DFT results

Crystal & System & Method & Remark & Intrinsic coercive field from the path's steepest slope (forward) [MV/cm] & Intrinsic coercive field from the path's steepest slope (backward) [MV/cm] \\
\hline
Pca2₁ HfO$_2$ with 6.25% Er on cation sites, compensated by vacancies on 1.56% of O sites & (111) film with ε$_{xx}$ = ε$_{yy}$ = +2% in the film plane, one Hf$_{30}$Er$_2$O$_{63}$ SQS supercell, all polar units switched together via the tetragonal phase & DFT (LDA) & the same calculation in r2SCAN+rVV10 missed its lab check; the tetragonal structure is distorted; real films switch at far lower fields & 11.6 & 10.2 \\
polar orthorhombic (Pca21) ZrO2 with Sc on 9.38% of the cation sites and V on 9.38% of the cation sites & stress-free, one quasi-random Zr26Sc3V3O64 cell, uniform polarization reversal with oxygen crossing the cation planes, through Pbcm & DFT (LDA) & the same calculation in r2SCAN+rVV10 missed its lab check; real films switch at far lower fields & 12.5 & 9.4 \\
Zn-Ti co-doped wurtzite AlN with 16.7% Zn and 16.7% Ti on the cation sites & (0001)-oriented film at -2% epitaxial strain, biaxial, one Al$_{32}$Zn$_8$Ti$_8$N$_{48}$ special quasirandom structure, uniform switching through the hexagonal layered (h-BN-type) phase & DFT (LDA) & the same calculation in r2SCAN+rVV10 missed its lab check; real films switch at far lower fields & 36.7 & 35.4 \\
wurtzite AlN with Be on 8.33% of the cation sites and Hf on 8.33% of the cation sites & stress-free, one quasi-random Al40Be4Hf4N48 cell, uniform polarization reversal through the layered hexagonal structure & DFT-PBEsol & the same calculation in r2SCAN+rVV10 missed its lab check; real films switch at far lower fields & 18.0 & 18.8 \\